First-principles data

alpha-quartz germanium oxide, aluminum–silicon defect pair (Al<sub>Ge</sub>–Si<sub>Ge</sub>), charge 0, spin 1/2, about C1 symmetry, nucleus: O with 1 Si at 1.60 Å and 1 Al at 1.70 Å, 2.72 Å from the atom with the most spin; DD-PBE0 on HSE06 geometries (remark: HSE06, which gave the structure, may spread the hole too far); ¹⁷O A<sub>iso</sub>: -1.78 MHz; ¹⁷O dipolar hyperfine coupling T (A∥ = a<sub>iso</sub> + 2T): -4.86 MHz; e²qQ/h for ¹⁷O: -3.96 MHz; site spin magnetisation (Voronoi-cell integration): 0.025 electrons
H/Si(100)-(2×1) at 1 ML coverage (one H on each dimerized Si), band of the skeletal bend at C bonded to two C and O (mixed with the rock of CH3 bonded to C; C-C stretch of CH bonded to two C; the highest in wavenumber of 4 such; 2 modes per cell) at the reacting site after the step Si-H* + Ir(acac)3 → Si-Ir(acac)2* + Hacac, simulation cell of 1.2 nm²; DFT-PBEsol (remark: the product may have lower forms); intensity-weighted mean harmonic frequency: 915 1/cm
Zn-site-doped ZnO (P63mc, [Bi]/([Bi]+[Zn]) = 6.25%, N_Bi = 2.6×10²¹ cm⁻³), neutral dopants arranged periodically, fixed undoped r2SCAN cell, without spin-orbit interaction; HSE06 on r²SCAN geometries (remark: this method missed its lab check); calculated doping-induced band gap change between the host-like band edges: 0.445 eV
vacant O site in amorphous In–Ga–Zn oxide (In:Ga:Zn = 10:1:1), sample #5 (177 atoms), Fermi level at the CBM, relative to ½O<sub>2</sub>; DFT-HSE06 (remark: a learned potential made the glass; not checked against measurements); E<sub>f</sub> at the most stable site (q = +2): 1.08 eV
amorphous In-Zn-O with In:Zn = 5:1, O atom (bonded to 4 In; 3.00 Å from the defect) at an O vacancy (charge 0; the missing O was bonded to 2 In and 1 Zn; nearest metals In at 1.2 Å, In at 2.1 Å, Zn at 2.2 Å, Zn at 3.1 Å and In at 3.4 Å); DFT-r2SCAN (remark: such values missed their lab check; a learned potential made the glass); ¹⁷O C_Q: 2.05 MHz; η<sub>Q</sub>: 0.73
clean CoSi<sub>2</sub>(111) surface terminated by a Si-Co-Si trilayer, etch step CF4(g) → CF3 (on 1 Co) + F (on 1 Si) (CF4 breaking its C-F bond), cell area 1.10 nm²; r²SCAN+rVV10; zero-point correction to the adsorption energy before reaction: 0.01 eV; zero-point correction to ΔE<sub>r</sub>, infinitely separated reactants to product: -0.04 eV
initially bare cubic TaN(100), then modified (N replaced by O: 5.2 per nm²), recoil ejection of N from the surface, PKA: N with 4 N–Ta bonds to the surface, depth from topmost atom: 2.38 Å, direction: outward normal, cell: 0.77 nm², temperature: 0 K; RPBE on r²SCAN geometries (remark: not checked against measurements); E<sub>removal</sub> (neutral N to infinite separation, unrelaxed): 8.09 eV
HfO<sub>2</sub>/Si(001) stack, Hf atom (bonded to 6 O at 2.00 to 2.21 Å; 3.8 Å from the defect's centre; 5.6 Å into the amorphous HfO2 from the interface) at an O vacancy (charge 0; 6.6 Å into the amorphous HfO2 from the interface) in a stack; r²SCAN ΔSCF on HSE06 geometries (remark: atoms' shifts narrowly missed their lab check; one small model of the interface; the frozen core made Hf's shifts 21% too large in test molecules); Hf 4f core-level shift with respect to the mean binding energy in the interior of a-HfO<sub>2</sub> without the defect: -0.42 eV
N* on Al/Ni-terminated NiAl(110), least tightly bound of 7 adsorbed N per cell (10.0 per nm²), on its energetically most favorable site, with the others kept on the surface; rev-vdW-DF2 (remark: the layer reconstructs the surface, and other reconstructions may be lower; metastable, as a structure with a displaced host atom lies over 1 eV lower); N z-coordinate relative to the top atoms of the clean slab (positive towards vacuum): 1.01 Å; distance between N and the closest Al atom: 1.80 Å; distance between N and the closest Ni atom: 2.02 Å; nearest-neighbor N–N distance between this atom and the rest of the layer: 2.84 Å; QTAIM charge of N: -1.73 e
reaction Co(Me-amd)2* → Co(Me-amd)* + Me-amd* on Co/Si-terminated CoSi(100) precovered with 14.1 Si per nm², 1.56 nm² cell, Me-amd: N,N'-dimethylacetamidinate; harmonic transition-state theory on r²SCAN+rVV10//rev-vdW-DF2 (remark: the same calculation in rev-vdW-DF2 missed its lab check on clean surfaces' barriers; the barrier may be far too high, as the path may not begin at the reactant's lowest pose; the surface itself rearranges; the energy of spin polarization is rev-vdW-DF2's; the saddle is mainly another motion than the bond's breaking; the slab's lower magnetic state isn't used; may be too fast, as any rise to the separated fragments isn't counted; may be bound too weakly, as this method favours another spin; DFT didn't follow the whole path); log10 γ at 300 °C, γ = reaction probability per gas-surface collision: 0.0
a-ZrSiO<sub>4</sub>, reaction Zr-O + NH3 → Zr-NH2 + H-O of one molecule with one Zr-O bond, for one 1.99 Å Zr–O linkage taken as typical, its target Zr having 6 bonds to O and its leaving O bridging 3 Zr at 107° and 119° to the linkage, with the molecule at the site before reaction; r²SCAN+rVV10 (remark: a learned potential made the glass; other bonds change too); Bader charge on the attacked Zr atom: 2.66 e; Bader charge of the leaving oxygen: -1.31 e; Bader charge of the molecule-derived N: -1.32 e; partial charge (Bader) on the transferred H: 0.44 e
H<sub>2</sub> adsorbed on a silicon-terminated TaSi<sub>2</sub>(10-12) slab precovered with 9.2 chlorine atoms per nm², A = 1.53 nm²; r²SCAN+rVV10//rev-vdW-DF2 (remark: the same calculation in rev-vdW-DF2 missed its lab check on clean surfaces; the surface itself rearranges; the layer rearranges into a lower form than its reference; may include a further rebuilding of the surface; the layer is metastable); E<sub>ads</sub> (negative if bound): -0.05 eV; ΔE<sub>ads</sub> relative to the clean surface (positive = weaker adsorption): 0.00 eV